Calculated properties

Pd5Al in Pnma; rev-vdW-DF2; highest phonon wavenumber, LO-TO splitting not included 307 cm⁻¹; zero-point vibrational energy (ZPVE) 0.030 eV/atom; vibrational contribution to the molar entropy at 298 K, per mole of formula units 207.3 J/(mol K)